Simulation summary

When ZrRh2Pd (P4/mmm) is calculated with r²SCAN, the Drude plasma energy ħΩ_p is 5.35 eV, the Fermi velocity vF (rms) is 4.31 ×10⁵ m/s, the resistivity–mean free path product (ρλ) is 8.02 ×10⁻¹⁶ Ω m², the minimum plasma frequency is 5.21 eV, the maximum plasma frequency is 5.41 eV and the ρ × λ (best axis) is 7.68 ×10⁻¹⁶ Ω m².
We ran r²SCAN on Ag5Al3 (Fmm2) and found that its Drude plasma energy ħΩ_p is 6.98 eV, its Fermi velocity vF (rms) is 10.1 ×10⁵ m/s, its resistivity–mean free path product (ρλ) is 10.7 ×10⁻¹⁶ Ω m², its minimum plasma frequency is 6.57 eV, its maximum plasma frequency is 7.30 eV and its ρ × λ (best axis) is 10.1 ×10⁻¹⁶ Ω m².